DFT results

At the r2SCAN meta-GGA level, Al2As3GaInSb(010) surface (Cm, #8) (film thickness 10.4 Å) shows a conduction band minimum below the vacuum level of 4.2 eV.
According to PET-MAD-S 1.6 (machine-learned potential), CN2Nb2Ta(001) surface (Immm, #71) (film thickness 4.7 Å) has a specific surface energy of 2.0 J m-2.
According to optB88-vdW, VCo3N (P4/mmm) has an electronic density of states near the Fermi level (within about 0.4 eV) of 1.229 states/eV per atom, a spin polarization near the Fermi level of -24.72 % and a largest on-site spin moment of 0.944 μ_B.
In experiments on MgSiO3 (enstatite, Pbca), the formation enthalpy is -1545.6 kJ/mol, or -3.2038 eV/atom (298.15 K). According to DFT (PBEsol), magnesium metasilicate (C2/m, #12) has a formation energy from the elements of -2.7 eV/atom.
According to DFT (PBEsol), ordered Si0.5Ge0.25Sn0.25(11-20) surface (P3m1, #156) (H-passivated thin film, t = 8.1 Å) has a conduction band minimum below the vacuum level of 3.4 eV.
At the rVV10 level, a 2D sheet of silver nitrite (Imm2, #44) (thickness of 3 layers) shows a valence band maximum below the vacuum level of 6.6 eV.
At the DFT (PBE) level, Fe2Ni3 (Immm) shows an a-axis lattice constant of 2.512 Å, a unit-cell edge length b of 3.533 Å, a unit-cell parameter c of 12.65 Å, a mass density of 8.512 g/cm^3, an average distance from each atom to its closest neighbor of 2.495 Å and a shortest interatomic distance of 2.491 Å.
At the DFT (PBEsol) level, the point defect In_Sn (site 1 of 2) in a sheet of Se8Sn3Ta (site fraction 1/6) shows a substitutional energy of -0.1 eV.
At the DFT (PBE) level, triiron aluminide(110) surface (Fm-3m, #225) (film thickness 6.1 Å) shows a total magnetic moment per atom of 1.7 μB per atom.
According to rev-vdW-DF2, the (110) surface of diamond cubic Si (Fd-3m) (9.7 Å film, hydrogen-capped) has a conduction band minimum below the vacuum level of 3.6 eV.
According to PW91, CoCu (P-6m2) (remark: without LO-TO splitting) has a highest phonon wavenumber at q = 0 (without LO–TO splitting) of 248 1/cm.
According to DFT (PBEsol), CHfN5Nb3Ti2 (Cm, #8) (remark: doubtful: the cell and its end members may not have kept one structure) has a ΔE_mix vs. C2/m HfTi2Nb3N6 and C2/m HfTi2Nb3C6 of -24.76 meV per atom.
At the DFT-LDA level, Nb3As3IBr2 (Cm) (remark: doubtful: it includes the strain energy of another functional's geometry) shows a formation energy from the elements of -0.5 eV/atom.
At the DFT (PBE) level, a 2D sheet of Bi2S3Sb2SeTe2 shows a valence band maximum below the vacuum level of 5.4 eV.
At the DFT-LDA level, Al2As4Ga2InSb (Cm, #8) shows a volume per atom of 24 Å³ per atom.
According to PBE+D3(BJ), a 2D sheet of ordered Cd0.5Zn0.5Cl2 (C2/m, #12) (1 ML) has a cleavage energy of 0.2 J m-2.
At the DFT (PBEsol) level, AlGaO6Ti2 (R3, #146) shows a mass density of 4.876 g/cm^3, an average distance from each atom to its closest neighbor of 1.919 Å, an a-axis lattice constant of 5.020 Å, a unit-cell parameter c of 13.50 Å, a mean nearest-neighbour (NN) distance of aluminum for a coordination number of 6 of 1.935 Å and a mean nearest-neighbour (NN) distance of gallium for a coordination number of 6 of 2.032 Å.
According to LDA+U, substitutional vanadium on the molybdenum site (next to 6 S) in Mo4S4SeTe3 (P3m1, #156) (x_V = 25%) has a total spin magnetic moment of the cell of 1.086 μ_B and a largest on-site spin moment of 1.330 μ_B.
At the PET-OMat-S (machine-learned potential) level, Si4TiV (F222, #22) shows a volume per atom of 13 Å³ per atom.
According to GFN1-xTB (tight binding), Ge5Si7 (Cm, #8) has a computed maximum gap around the Fermi energy of 0.407 eV and a computed gap between the highest occupied and lowest unoccupied levels of 0.407 eV.
At the DFT (PBE) level, silver(I) sulfide (Cmcm, #63) shows an a-axis lattice constant of 4.601 Å, a unit-cell edge length b of 7.420 Å and a unit-cell parameter c of 7.957 Å.
At the DFT (PBE) level, In substituting for Al in fluorite-type PtAl2 (Fm-3m) (1 in 16) shows an electronic density of states near the Fermi level (within about 0.4 eV) of 0.388 states/eV per atom.
According to DFT (PBEsol), the (11-20) surface of Sc2OSSe (P63mc) (5.3 Å film) has an average distance from each atom to its closest neighbor of 2.238 Å, a film thickness t from the outermost nuclear positions of 4.445 Å and a shortest interatomic distance of 1.852 Å.
At the DFT (PBE) level, PdSeTe(11-20) surface (P3m1, #156) (film thickness 7.9 Å) shows a computed energy gap of 0.0 eV.